[r²SCAN] Zr-Mo-Ru compound Zr5MoRu4 (P4/mmm, #123): CIE L* = 78, redness (a*) = 2, b* value = 2, CIE 1976 a,b chroma = 3
[r²SCAN] Li2Y2Ge3 (lithium yttrium germanide) (Cmcm, #63): CIE L* = 75, redness (a*) = -1, b* value = 1, CIE 1976 a,b chroma = 1
[r²SCAN] La-Ru-Rh-Pd compound La6RuRh2Pd (R3, #146): CIE L* = 76, redness (a*) = 1, b* value = 1, CIE 1976 a,b chroma = 1
[r²SCAN] Pt2HfSi (platinum hafnium silicide) (Cmcm, #63): CIE L* = 76, redness (a*) = -2, b* value = -1, CIE 1976 a,b chroma = 3
[r²SCAN] Ba-Sr-Pt compound BaSr2Pt2 (P4/mbm, #127): CIE L* = 73, redness (a*) = -7, b* value = 3, CIE 1976 a,b chroma = 8
[r²SCAN] Ba-Pt-Ga compound BaPtGa3 (I4mm, #107): CIE L* = 85, redness (a*) = -4, b* value = 13, CIE 1976 a,b chroma = 14
[r²SCAN] Rh-Au-Al compound RhAuAl2 (Cm, #8): CIE L* = 75, redness (a*) = 1, b* value = 1, CIE 1976 a,b chroma = 2
[r²SCAN] CmSiO4 (I41/amd): CIE L* = 38, redness (a*) = 10, b* value = 17, CIE 1976 a,b chroma = 20
[r²SCAN] BaSrSnGe (Amm2): CIE L* = 71, redness (a*) = 4, b* value = -3, CIE 1976 a,b chroma = 5
[r²SCAN] NbZnAl2 (P4/mmm): CIE L* = 71, redness (a*) = 6, b* value = -1, CIE 1976 a,b chroma = 6
[r²SCAN] Ti4O (titanium oxide) (Pmmm, #47): CIE L* = 81, redness (a*) = -2, b* value = 3, CIE 1976 a,b chroma = 4
[r²SCAN] Mg-Ga-Al compound Mg2Ga4Al (I4/mmm, #139): CIE L* = 87, redness (a*) = -1, b* value = 0.00, CIE 1976 a,b chroma = 1
[r²SCAN] VW14Mo (Cmmm): CIE L* = 79, redness (a*) = 0.00, b* value = 3, CIE 1976 a,b chroma = 3
[r²SCAN] Sc-Rh-Pd compound Sc4RhPd2 (R-3m, #166): CIE L* = 74, redness (a*) = -1, b* value = 16, CIE 1976 a,b chroma = 16
[r²SCAN] Sr2NiPt3Sb4 (strontium nickel platinum antimonide) (P-4m2, #115): CIE L* = 72, redness (a*) = 2, b* value = 8, CIE 1976 a,b chroma = 9
[r2SCAN+rVV10] B1 neodymium monotelluride: CIE L* = 50, redness (a*) = 24, b* value = 12, CIE 1976 a,b chroma = 27
[r²SCAN] Fe-Pt-Cu compound Fe2PtCu (Cmmm, #65): CIE L* = 81, redness (a*) = -1, b* value = 5, CIE 1976 a,b chroma = 5
[r²SCAN] Sc2ZrAs2 (P4/mbm): CIE L* = 72, redness (a*) = 0.00, b* value = 4, CIE 1976 a,b chroma = 4
[r²SCAN] ZrRhPtCu (Pmmm): CIE L* = 83, redness (a*) = -1, b* value = 0.00, CIE 1976 a,b chroma = 1
[r²SCAN] Ca-La-Pt compound Ca2LaPt9 (R-3m, #166): CIE L* = 83, redness (a*) = -1, b* value = 5, CIE 1976 a,b chroma = 5
[r²SCAN] Sc-Fe-Cu compound Sc2FeCu (Fm-3m, #225): CIE L* = 81, redness (a*) = -1, b* value = 21, CIE 1976 a,b chroma = 21
[r2SCAN+rVV10] Ge4P3 (R-3m, #166): CIE L* = 89, redness (a*) = -1, b* value = -1, CIE 1976 a,b chroma = 1
[r²SCAN] Y3ReB7 (yttrium rhenium boride) (Cmcm, #63): CIE L* = 70, redness (a*) = -1, b* value = 4, CIE 1976 a,b chroma = 4
[r²SCAN] Y-Sc-Zn compound YSc2Zn2 (P4/mbm, #127): CIE L* = 76, redness (a*) = 3, b* value = 8, CIE 1976 a,b chroma = 9
[r²SCAN] Nb-V-Cr-Mn compound NbVCrMn (F-43m, #216): CIE L* = 80, redness (a*) = 0.00, b* value = 0.00, CIE 1976 a,b chroma = 1
[r²SCAN] Cu-Au-Ga compound Cu8Au4Ga (Pmm2, #25): CIE L* = 85, redness (a*) = 2, b* value = 8, CIE 1976 a,b chroma = 8
[r2SCAN+rVV10] Cs3AuPo (P6_3/m, #176): CIE L* = 46, redness (a*) = -5, b* value = -7, CIE 1976 a,b chroma = 9
[r²SCAN] Y-Au-Bi compound YAu4Bi (P6/mmm, #191): CIE L* = 88, redness (a*) = -2, b* value = 10, CIE 1976 a,b chroma = 10
[r²SCAN] Sc-Zn-Al compound Sc2ZnAl (Fm-3m, #225): CIE L* = 79, redness (a*) = 1, b* value = 5, CIE 1976 a,b chroma = 5
[r²SCAN] Hf-Cu-Ga compound HfCu2Ga3 (Cmmm, #65): CIE L* = 79, redness (a*) = -1, b* value = 2, CIE 1976 a,b chroma = 2
[r²SCAN] HfTa2AlC2 (P63/mmc): CIE L* = 75, redness (a*) = 3, b* value = 3, CIE 1976 a,b chroma = 4
[r2SCAN+rVV10] Ta2CSb2 (R-3m, #166): CIE L* = 77, redness (a*) = -2, b* value = 3, CIE 1976 a,b chroma = 4